Calculated properties

Ag1 Rh1 Sr4 [C2/c] by r²SCAN => Drude plasma frequency 2.25 eV, square root of the mean-square Fermi velocity 3.38 ×10⁵ m/s, product of resistivity and mean free path 34.9 ×10⁻¹⁶ Ω m², lowest plasma frequency ω_p 1.86 eV, maximum plasma frequency 2.66 eV, ρ_0λ along the best axis 26.1 ×10⁻¹⁶ Ω m²
Bi2 Te1 Ti8 [C2/m] by r²SCAN => Drude plasma frequency 1.20 eV, square root of the mean-square Fermi velocity 1.37 ×10⁵ m/s, product of resistivity and mean free path 50.3 ×10⁻¹⁶ Ω m², lowest plasma frequency ω_p 0.91 eV, maximum plasma frequency 1.43 eV, ρ_0λ along the best axis 38.5 ×10⁻¹⁶ Ω m²